DFT results

crystal & case & theory & remark & principal ²⁹Si hyperfine value (smallest in size) [MHz] & principal ²⁹Si hyperfine value (middle in size) [MHz] & principal ²⁹Si hyperfine value (largest in size) [MHz] \\
\hline
4H-SiC & Ti$_{Si}$–O$_{C}$ center, 4H polytype, charge -1, spin 1/2, on the hexagonal site of C and the quasi-cubic site of Si, about Cs symmetry, nucleus: Si with 3 C at 1.88 to 1.93 Å and 1 Ti at 2.61 Å, 2.61 Å from the atom with the most spin & HSE06 & the isotropic part lacks core polarization & 69.2 & 69.9 & 84.3 \\
Si & Se$_{Si}$–Ga$_{Si}$ center, charge 0, spin 1/2, about C3v symmetry, nucleus: Si with 4 Si at 2.36 Å, 5.84 Å from the atom with the most spin, mean of 3 alike & HSE06 & probably depends on the cell's size; the isotropic part lacks core polarization & -16.7 & -16.8 & -17.5 \\